{"compound": "(100)-oriented tetragonal Co2NiAl surface", "space_group": "I-4m2", "system": "5.4 Å film", "method": "DFT (PBEsol)", "net magnetic moment μ [μB/atom]": 0.72}
{"compound": "(100)-oriented tetragonal BaSrRu2O6 surface", "space_group": "I-42m", "system": "8.3 Å film", "method": "DFT (r2SCAN)", "net magnetic moment μ [μB/atom]": 0.42}
{"compound": "brannerite-type UTi2O6", "method": "DFT (PBEsol)", "net magnetic moment μ [μB/atom]": 0.22}
{"compound": "orthorhombic VSe5", "space_group": "Cmcm", "method": "r2SCAN+rVV10", "net magnetic moment μ [μB/atom]": 0.17}
{"compound": "(10-10)-oriented hexagonal Y6FeSn2 surface", "space_group": "P-62m", "system": "20.9 Å film", "method": "vdW-DF2", "net magnetic moment μ [μB/atom]": 0.03}
{"compound": "NbNi8", "system": "slab cut parallel to the (100) plane, about 11 Å thick ({110} on the underlying cubic axes), with Pd for the outermost Ni", "method": "DFT-LDA", "remark": "doubtful: the smearing may have much effect on the result", "net magnetic moment μ [μB/atom]": 0.00}
{"compound": "ErNi2Ge2", "space_group": "I4/mmm", "method": "DFT (PBEsol)", "net magnetic moment μ [μB/atom]": 0.52}
{"compound": "(110)-oriented monoclinic Mn2Ta2O7 surface", "space_group": "C2/m", "system": "10.5 Å film", "method": "DFT (PBEsol)", "remark": "not the ground state", "net magnetic moment μ [μB/atom]": 0.91}
{"compound": "monoclinic Sn2MnTe4", "space_group": "C2/m", "method": "DFT (PBEsol)", "net magnetic moment μ [μB/atom]": 0.51}
{"compound": "monoclinic CrAlSe3", "space_group": "P21/m", "method": "r2SCAN+rVV10", "net magnetic moment μ [μB/atom]": 0.60}
{"compound": "Fe4Ni5", "system": "slab cut parallel to the (100) plane, about 11 Å thick ({110} on the underlying cubic axes), with Mn for the outermost Fe", "method": "DFT (r2SCAN)", "net magnetic moment μ [μB/atom]": 1.76}
{"compound": "(100)-oriented orthorhombic WTi2VO8 surface", "space_group": "Cmmm", "system": "9.8 Å film", "method": "hybrid DFT (HSE06)", "remark": "not the ground state", "net magnetic moment μ [μB/atom]": 0.25}
{"compound": "orthorhombic GdPd2Ga2Si", "space_group": "Cmmm", "method": "SOGGA", "net magnetic moment μ [μB/atom]": 1.17}
{"compound": "cubic Nb2MoCo", "space_group": "Fm-3m", "method": "rev-vdW-DF2", "net magnetic moment μ [μB/atom]": 0.27}
{"compound": "orthorhombic CoPt2Ni", "space_group": "Pmm2", "method": "rev-vdW-DF2", "net magnetic moment μ [μB/atom]": 0.81}
{"compound": "RhNi3", "system": "slab cut parallel to the (100) plane, about 8 Å thick ({0001} on the underlying hexagonal axes), with Fe for the outermost Ni", "method": "DFT (PBEsol)", "net magnetic moment μ [μB/atom]": 1.44}